Computed values

Ta$_3$NbV$_2$C$_6$ (space group P3m1), Vac$_{C}$ (q = 0) (site 4 of 6), pure-element reservoirs, 48-atom supercell by hybrid DFT (HSE06) (remark: doubtful: it includes the strain energy of another functional's geometry) -> defect formation enthalpy ΔH$_f$ 0.03 eV
Y$_3$AuAl$_3$Ge$_2$ (space group P-62m), (10-10) facet, 6.0 Å thick by DFT (r2SCAN) -> E$_{surf}$ 1.07 J/m^2